Calculations on the (211) surface of Cd5TeS4 in I-4 with DFT (r2SCAN) yield a surface formation energy of 0.55 J/m².
With r2SCAN+rVV10, we obtain for Be₂Sn₂AsP₃(110) surface in C2 a surface formation energy of 1.16 J/m².